Calculated properties

Task: estimate the r2SCAN+rVV10 result for CoPtSb6 in C2/m.
Answer: volume 24.7 Å³ per atom

Task: estimate the r²SCAN result for monoclinic Au2Cs4HRb in C2/m.
Answer: volume 50.4 Å³ per atom

Q: What does r²SCAN give for tetragonal CuLi5O2S in P4/mmm?
A: The volume is 12.4 Å³ per atom.

Task: estimate the r2SCAN+rVV10 result for monoclinic Na2S8U3 in C2/m.
Answer: volume 27.1 Å³ per atom

Task: estimate the r²SCAN result for rhombohedral Cu3Na3P2 in R-3m.
Answer: volume 18.3 Å³ per atom

Task: estimate the r2SCAN+rVV10 result for orthorhombic Br2Cl2Cs2Cu in Cmce.
Answer: volume 32.8 Å³ per atom

Q: What does r²SCAN give for monoclinic AgAu2Cu2Zn2 in C2/m?
A: The volume is 14.8 Å³ per atom.

Q: What does r²SCAN give for SrInSn4 in F-43m?
A: The volume is 29.5 Å³ per atom.

Q: What does r²SCAN give for tetragonal F10Hg4Sr in I4/m?
A: The volume is 14.6 Å³ per atom.

Q: What does r2SCAN+U give for trigonal Br6KPu2 in P-31m?
A: The volume is 39.3 Å³ per atom.

Q: What does r²SCAN give for orthorhombic Fe2Ge3Y3 in Cmcm?
A: The volume is 19.8 Å³ per atom.

Q: What does r²SCAN give for tetragonal Au4CdInY2 in P4/mmm?
A: The volume is 20.9 Å³ per atom.